Calculated properties

With DFT-r2SCAN, we obtain for substitutional W on Al sites at the θ-CuAl2 (112)[1-10] symmetric tilt boundary (solute coverage 1.21 atoms/nm²) (remark: not checked against measurements; may include another fault beside the boundary; a lower structure may exist) a segregation energy at the most favorable site relative to the corresponding bulk CuAl2 site, negative if segregating of -0.65 eV.